According to r²SCAN, BaSrSe₂O₈ (R3̄) has a unit cell dimension a of 5.333 angstrom, a cell parameter along the c axis of 23.08 angstrom, a calculated density of 4.477 g/cm3 and an average nearest-neighbour interatomic distance of 1.829 angstrom.